Si (space group Fd-3m), Si knock-on, bonded to 4 Si, 144-atom cell at 0 K, kicked along [0.84 -0.49 -1], 15° from pointing at a bonded neighbour, on a line that passes 0.6 Å from the Si atom 2.3 Å ahead, one trajectory after a recoil of 14.3 eV; r2SCAN molecular dynamics; kinetic energy of the primary knock-on atom at 36.8 fs: 0.92 eV; kinetic energy of the primary knock-on atom at 56.94 fs: 0.20 eV; kinetic energy of the primary knock-on atom at 84.88 fs: 0.04 eV
first transition state in the aqueous cleavage of the Ge-O bond of Ge(OH)3-OH by HF, 3 further explicit waters, etchant at 1 mol/L, associative path; at this point: Ge-F forms and 2 H transfers; ωB97M-V/SMD//B3LYP-D4; Wiberg bond order between the central Ge and the leaving O: 0.74; intrinsic atomic orbital partial charge on the central germanium atom: 1.76 e; leaving-oxygen IAO charge: -0.89 e; Ge-F Wiberg bond order (forming bond): 0.16
Cu + Cd system (two neutral atoms in free space), lowest electronic state found, relative to the separate atoms; scalar-relativistic LDA (remark: not checked against measurements); interaction energy at a separation of 1.3 Å: 38.62 eV; interaction energy at a separation of 1.4 Å: 24.02 eV; interaction energy at a separation of 1.5 Å: 14.74 eV; interaction energy at a separation of 1.6 Å: 8.804 eV; interaction energy at a separation of 1.8 Å: 2.559 eV; interaction energy at a separation of 2 Å: 0.058 eV
amorphous In-Zn oxide (In:Zn = 2:1), O atom (neighbours Zn at 1.93 Å (which has 4 O), Zn at 2.00 Å (4 O), Zn at 2.02 Å (4 O), In at 2.33 Å (6 O); 3.11 Å from the defect) at an O vacancy (charge +1; the missing O was bonded to 2 In and 2 Zn; nearest metals In at 1.8 Å, Zn at 2.3 Å, Zn at 2.6 Å, In at 2.6 Å and Zn at 3.3 Å); LAK on r2SCAN geometries (remark: a learned potential made the glass; it may ionize in a larger cell; this form is never the stable one in HSE06); integrated s spin density within the atom's PAW sphere: 0.007 electrons; n_p↑ − n_p↓ within the atomic PAW sphere: 0.090 electrons
the Al-terminated θ-CuAl2(110) / CsCl-type IrAl(110) junction, listed from the bottom up, matched at 5:8 surface cells, strained by up to 0.1%, each crystal's close-packed rows turned from the last one's by 22°; r2SCAN + Landauer transport (remark: this method missed its lab check on sharp joins of pure metals; an idealized interface; may not be converged; a lower structure may exist); specific resistance (resistance × area): 5.27 fΩ m²; mean electron reflection coefficient for incidence from the bottom CuAl2 layer: 85.1 %; mean reflection probability, electrons incident from upper IrAl: 56.0 %; areal Landauer conductance: 0.1337 ×10¹⁵ S/m²
hafnium aluminum carbide (Hf3Al3C5) (space group P63/mmc), r2SCAN structure; PBEsol + Boltzmann transport with a constant mean free path (remark: the same calculation in r2SCAN missed its lab check; so anisotropic that a polycrystal's value can lie far from the mean; numerically unsure, as it hardly conducts in one direction); ordinary R_H (B ∥ a, B → 0, 295 K): -4.18 ×10⁻¹⁰ m³/C; weak-field ordinary Hall constant at 295 K for a c-axis field (positive if hole-like): -6.16 ×10⁻¹⁰ m³/C; orientation-averaged normal Hall coefficient at 295 K (low field, negative for n-type conduction): -4.84 ×10⁻¹⁰ m³/C
amorphous Hf2Si2O5N2, reaction Hf-N + NH3 → Hf-NH2 + H-N of one molecule with one Hf-N bond, at one 2.01 Å bond picked for a low transition state and for a low product, with the attacked Hf bonded to 4 O and 2 N, and the leaving N to 2 Si and 1 Hf at angles of 121° and 138° to the bond, before the molecule comes; r2SCAN+rVV10 (remark: a learned potential made the glass); Bader effective charge of the Hf being attacked: 2.55 e; Bader charge of the leaving nitrogen: -2.10 e
wurtzite GaN (space group P63mc), N vacancy defect neighboring a substitutional P impurity at the N site, charge +3, atom: Ga with 2 N at 1.85 Å and 1 P at 2.17 Å, 2.2 Å from the defect; PBEsol ΔSCF on r2SCAN geometries (remark: such values missed their lab check, which had only other elements); Ga 2p core-electron binding energy shift (ΔCEBE) relative to the pristine lattice: 1.65 eV